With DFT-r2SCAN, we obtain for the (011) SrIrIn₄ surface (Pmma) an E_surf of 0.9 J/m2.

Calculations on the (0001) TlScS₂ surface (P6₃/mmc) with DFT-r2SCAN yield an E_surf of 0.2 J/m2.

Calculations on the (112̄2) CoC₆N₆H₃ surface (P3̄1m) (NM calculation) with r2SCAN+rVV10 (remark: perhaps lowered by a distortion) yield an E_surf of 0.4 J/m2.

With r2SCAN+rVV10, we obtain for the (110) surface of BaSn3S4 (Pm) an E_surf of 0.5 J/m2.

Calculations on the (213) SrPtSn₃ surface (I4mm) with DFT-r2SCAN yield an E_surf of 0.7 J/m2.

With DFT-r2SCAN, we obtain for the (112) Ba₂PdGa₇ surface (P4̄m2) an E_surf of 0.8 J/m2.

Calculations on the (112̄0) Mg₂ZnP₂ surface (P3m1) with r2SCAN+rVV10 yield an E_surf of 1.0 J/m2.

With r2SCAN+rVV10, we obtain for the (010) In₃AsSe₂S surface (Cm) an E_surf of 0.6 J/m2.

Calculations on the (321) surface of BeAs2 (I4122) with DFT-r2SCAN (remark: may be polar) yield an E_surf of 0.5 J/m2.

With DFT-r2SCAN, we obtain for the (101̄1) Ta₄C₃ surface (R3m) an E_surf of 2.7 J/m2.

With r2SCAN+rVV10, we obtain for the (151) surface of LaSnBi (Cmcm) an E_surf of 1.0 J/m2.

With r2SCAN+rVV10, we obtain for the (110) AgInSeS surface (I2₁2₁2₁) an E_surf of 0.5 J/m2.